Formula  Space group  Theory  Volume [Å³ per atom]
trigonal KHgInF6  P-31c, trigonal  r2SCAN meta-GGA  18.1
orthorhombic GdY2Mg3ZnTl2  Amm2, orthorhombic  r2SCAN meta-GGA  24.6